Within r2SCAN+rVV10, the reaction O-H* + Ru(dmbd)(CO)3 → O-Ru(CO)3(dmbd·H)* (Ru(dmbd)(CO)3 = tricarbonyl(2,3-dimethylbutadiene)ruthenium) at a full inhibitor layer of acetic acid (bound by AcOH + OH* → C2H3O2* + H2O; 0.7 per nm²) on SiOCH, modeled as methylated amorphous SiO2 with 2.8 Si-CH3 and 1.4 OH per nm² (1.45 nm² cell) (remark: an unconfirmed saddle; one patch of a glass that a learned potential made; the slab may have a lower form) is found to have a H–C distance between the reacting atoms in the transition state of 1.22 angstrom, a Ru–O distance between the reacting atoms in the transition state of 3.75 angstrom, an O–H distance between the reacting atoms in the transition state of 1.81 angstrom and a Ru–C distance between the reacting atoms in the transition state of 2.35 angstrom.
BaMg2Ge2 in I4/mmm (r2SCAN structure) was studied in r2SCAN+SOC, where its ρ₀λ product along a (constant mean free path approximation) equals 65.0 ×10⁻¹⁶ Ω m², its resistivity–mean free path product for transport along c, constant-λ approximation equals 60.7 ×10⁻¹⁶ Ω m² and its ρλ (constant λ, from direction-averaged σ) equals 63.5 ×10⁻¹⁶ Ω m².
Within RPBE on r2SCAN+rVV10 geometries, a single Mo adatom on free-standing pristine graphene under 2% biaxial tensile strain (remark: the same calculation in r2SCAN+rVV10 missed its lab check) is found to have a binding energy at the most stable site, relative to the free atom (positive = bound) of -0.11 eV and a penetration transition-state energy vs. free atom of 6.25 eV.
Within one-shot HSE06 on r2SCAN+rVV10 orbitals and geometries, an isolated slab with 8 metal-atom layers built from bulk ferroelectric Pca21 Hf0.5Zr0.5O2 in the (110) orientation (polar axis c, Hf and Zr in alternate planes, with 2 H2O taken up on each face per 37 Å² cell) (remark: not checked against measurements; sensitive to the arrangement of H; the k-mesh can miss a band edge) is found to have an electron affinity χ referenced to the bulk CBM on the side with the higher vacuum level of 1.73 eV and an electron affinity measured from the bulk EC to the lower of the two surface vacuum levels of 1.61 eV.
Within HSE06 on r2SCAN geometries, an O atom (bonded to 2 In and 1 Ga; 3.75 Å from the defect) at an O vacancy holding one H (charge +1; as H on metal; the missing O was bonded to 1 Ga and 2 Zn; nearest metals Ga at 1.7 Å, Zn at 2.2 Å, Zn at 2.3 Å, Ga at 3.2 Å and Ga at 3.4 Å) in am-InGaZnO4 (remark: such values missed their lab check; a learned potential made the glass) is found to have a ¹⁷O C_Q of 4.69 MHz.
Within HSE06 on r2SCAN+rVV10 geometries, polar orthorhombic (Pca21) Hf0.5Zr0.5O2 with La on 6.25% of the cation sites and compensating vacancies on 1.56% of the O sites ((111) film at -3% biaxial strain, one quasi-random Hf15Zr15La2O63 cell, lowest unconstrained path found for polarization reversal in 32 formula units) is found to have a computed Eg (at the transition state) of 4.66 eV.
Ir(acac)(CO)2 adsorbed on Ir(111) precovered with 6.2 CH3 per nm² (1.61 nm² cell, acac: acetylacetonate) was studied in rev-vdW-DF2, where its nearest-neighbour distance from adsorbate Ir to surface Ir equals 2.60 angstrom, its closest C(ads)–Ir(surf) contact equals 1.94 angstrom, its maximum C-C bond length within the adsorbate equals 1.50 angstrom, its r_max(Ir–O), adsorbate-internal bonds equals 2.06 angstrom, its r_max(C–O), adsorbate-internal bonds equals 1.29 angstrom and its d_Ir–C of the adsorbed species equals 2.04 angstrom.
Within HSE06 hybrid DFT, Nb substitutional at the Ti site of freestanding single-layer TiS3 (remark: a lower bound, as the guest's own compounds aren't counted; not checked against measurements) is found to have a defect formation energy in the neutral charge state, Ti-rich limit, bulk bcc Nb as the Nb reservoir of 0.76 eV and a defect formation energy in the neutral charge state, S-rich limit, bulk bcc Nb as the Nb reservoir of -3.72 eV.
Within HSE06 hybrid DFT, Mg on Si's site in diamond cubic Si in Fd-3m (charge 0, spin 1, about C3v symmetry, nucleus: Mg with 4 Si at 2.49 to 2.61 Å, part of the defect, 2.58 Å from the atom with the most spin) (remark: rough, as it's sensitive to the k-mesh) is found to have a ²⁵Mg NQCC of -13.5 MHz and an asymmetry parameter of the electric-field-gradient (EFG) tensor of 0.00.
Within LDA on r2SCAN+rVV10 geometries, a free-standing (111) film of 5 cation layers cut from non-polar orthorhombic (Pbcn) HfO2 (indexed on a 4.9 × 5.7 × 5.2 Å cell, with 4 H2O taken up on each face per 48 Å² cell) (remark: not checked against measurements) is found to have an energy with respect to the bulk monoclinic (P21/c) phase and isolated H2O at 0 K of -30.4 meV per cation and an E(parent bulk) − E(monoclinic P21/c bulk) of 184.9 meV per cation.
gaseous FeH(CO)2 (name: dicarbonylhydridoiron) was studied in B2GP-PLYP-D3(BJ)//ωB97X-D3(BJ) (remark: not checked against measurements; spin-contaminated), where its vertical electron detachment energy of the anion equals 1.88 eV.
Within r2SCAN meta-GGA, the MnP-type NiSi(010) / 4 atomic planes of hcp Ti(0001) / bcc W(110) junction (listed from the bottom up, matched at 3:12:13 surface cells, strained by up to 2.9%, each crystal's close-packed rows turned from the last one's by 13° then 0°) (remark: this method missed its lab check; an idealized interface) is found to have a work of adhesion (between the lower NiSi and the Ti) of 4.04 J/m² and a work of adhesion Wad at the Ti/upper W interface of 5.03 J m-2.